First-principles data

We ran r2SCAN on an O atom (bonded to 2 Ga and 1 Zn; 3.15 Å from the defect) at interstitial H (charge +1; as a hydroxyl; nearest metals Ga at 2.4 Å, In at 2.7 Å, Ga at 3.3 Å, Zn at 3.5 Å and Ga at 3.7 Å) in InGaZnO4 (amorphous, low density, 4.75 g/cm³) (remark: not checked against measurements; a learned potential made the glass; without the cell's charged background, about 0.2 eV higher per unit of positive charge; with the core hole its sign may differ) and found that its initial-state O 1s core-level binding energy shift relative to the O average in the defect-free film is 0.19 eV and its initial-state contribution to the O 1s binding energy shift, referenced to the same atom with no defect present is -0.05 eV.